First-principles data

When CoNiAgAl3 in I4/mmm is calculated with MACE-MPA-0 (machine-learned potential), the atomic volume is 13.3 Å³ per atom.
We ran r2SCAN meta-GGA on VTiZr₂C₄ in R3m, rhombohedral and found that its atomic volume is 11.3 Å³ per atom.
When BiScSb₂S₃Te₃ in Pm, monoclinic is calculated with PET-OMAD-S+D3(BJ) (machine-learned potential), the atomic volume is 25.9 Å³ per atom.
We ran DFT (PBEsol) on Mn2Fe2Pd5PtNi6 in Fmmm and found that its atomic volume is 12.5 Å³ per atom.